Simulation summary

r2SCAN+rVV10 run on (01-12) facet of InF3, ligand transfer F* + HCOOH → HCOO* + HF, which hands HCOO to a top In atom (originally bonded to 6 F), lateral cell area of 1.17 nm² (remark: the product has a lower form) finished: r(O–In) for the newly formed bond, product = 2.11 Å